DFT results

We ran r2SCAN on an O atom (bonded to 2 In and 2 Zn; 3.25 Å from the defect) at interstitial H (charge -1; as a hydroxyl; nearest metals In at 2.6 Å, Zn at 2.6 Å, In at 2.6 Å, In at 2.9 Å and Zn at 2.9 Å) in amorphous In-Zn oxide (In:Zn = 1:1) (remark: such values missed their lab check; a learned potential made the glass; metals trap two of the electrons, and in HSE06 such forms are almost never as stable as charge +1; includes a lasting rearrangement of the glass) and found that its C_Q (e²qQ/h) of ¹⁷O is -2.75 MHz and its η (EFG) is 0.60. We ran r2SCAN on NiSi$_{2}$(111)/α-quartz SiO$_{2}$(0001) coincidence interface with Si and O terminations respectively, Mn on a Si site (substitution at the most compressed Si site, coverage one solute per 0.88 nm², 7 and 4 surface cells matched, relative rotation 19.1°, SiO$_{2}$ strained 2.4% and 2.4%) (remark: not checked against measurements; an idealized interface, with no sites tried inside the SiO2; the partner has distorted) and found that its energy change on moving the solute from a substitutional site in bulk NiSi$_{2}$ to the segregation site is 1.56 eV. We ran r²SCAN+rVV10 on the reaction O-InMe2* + N2O → O-InMe(OMe)* + N2 (oxidant's insertion; following O-H* + InMe3 → O-InMe2* + CH4; the grafted In is bonded to one O and one OH of the surface) on hydroxylated C-type (bixbyite) In$_{2}$O$_{3}$(111) with 3.4 bridging OH per nm² (1.78 nm² supercell) and found that its change in slab dipole per cell along the outward normal from before to after the step, once any volatile product has left is 0.03 e Å. When a free-standing (100) film of 6 cation layers cut from polar orthorhombic (Pca21) Hf0.5Zr0.5O2 (polar axis c, Hf and Zr in alternate planes, with 2 × (O replaced by NH) on each face per 26 Å² cell) is calculated with HSE06 on r²SCAN+rVV10 geometries (remark: not checked against measurements; the bare film is only metastable), the reaction energy relative to the bare film per O replaced by NH, with NH$_{3}$ consumed and H$_{2}$O released (negative if favorable) is 1.021 eV.